We ran HSE06 on CrTaF6 (I4/mmm) and found that its net spin moment is 0.6 Bohr magnetons per atom. When HfPd₄Al₃ (R3̄m) is calculated with PBEsol (remark: doubtful: two programs disagree under PBEsol), the RI at 193 nm is 1.802. When W₂VS₅Te (P3m1) (constrained to the W₂ZrS₅Te lattice) is calculated with r2SCAN+D3(BJ), the net spin moment is 0.1 Bohr magnetons per atom. We ran HSE06 on Na₂ZnSiS₄ (Pc) (constrained to the Ag₂ZnSiS₄ lattice) and found that its computed E_gap is 4.8 eV. When Gd₂Rh₃Al (R3̄m) (under 5 GPa pressure) is calculated with r2SCAN, the net spin moment is 2.4 Bohr magnetons per atom. We ran optB88-vdW on InF₃ (indium fluoride) (R3̄c) (under biaxial strain of +0.75% in the (0001) plane) and found that its strain energy per atom is 2.756 meV atom⁻¹ and its mean in-plane stress σ_∥ (positive = tensile) is 0.910 GPa. We ran PBEsol on Ca₆In₂O (Fm3̄m) (remark: without LO-TO splitting) and found that its highest Γ-point phonon frequency is 298 cm-1. When Pt3Te2 (Cmcm) is calculated with PET-OMat-S (machine-learned potential), the frequency of the lowest Γ-point optical mode (negative values denote imaginary frequencies) is -36.92 cm-1.